[HSE] substitutional Zn on an Si site near the amorphous SiO2/amorphous InGaZnO4 interface, 1.0 Å into the amorphous SiO2 from interface 1, at a site bonded to 4 O (remark: one site in one model; shallow levels aren't counted; includes a wider rearrangement of the stack): q(EF = E_VBM), a-InGaZnO4 = 2 e, thermodynamically stable charge state for EF at the a-InGaZnO4 CBM = -2 e
[r²SCAN] O vacancy with added N near the amorphous Al2O3/amorphous InGaZnO4 interface, 0.4 Å into the amorphous Al2O3 from interface 2 (remark: one site in one model; shallow levels aren't counted; includes a wider rearrangement of the stack; a more oxidized form may be more stable): q(EF = E_VBM), a-InGaZnO4 = 5 e